Simulation summary

When the Sc_{Si}–P_{Si} center in 4H-SiC (4H polytype, charge +1, spin 1/2, on the quasi-cubic site of Si and the quasi-cubic site of Si, about C1 symmetry, nucleus: Si with 4 C at 1.86 to 1.88 Å, 1.86 Å from the atom with the most spin) is calculated with DD-PBE0 on HSE06 geometries (remark: the isotropic part lacks core polarization), the isotropic ²⁹Si hyperfine coupling a is 24.2 MHz and the axial ²⁹Si hyperfine coupling b (A∥ = a + 2b) is -1.18 MHz.